DFT results

We ran r2SCAN+rVV10 on C12H12HoNaO12 (space group C2221) and found that its nearest neighbours (H–O) is 0.97 Å, its nearest neighbours (H–C) is 1.08 Å, its nearest neighbours (C–O) is 1.25 Å, its nearest neighbours (C–C) is 1.38 Å, its nearest neighbours (Ho–O) is 2.26 Å and its nearest neighbours (Na–O) is 2.31 Å.
When NaInPu2Cl8 (space group P2/m) is calculated with r2SCAN+rVV10, the formation energy is -2.12 eV per atom.